[DD-RSH-CAM] orthorhombic SiS2, Pb at the Si position (Pb(Si)), 6.25% Pb-doped: theoretical widest gap in the density of states around EF = 3.825 eV, theoretical energy gap between occupied and unoccupied states = 3.825 eV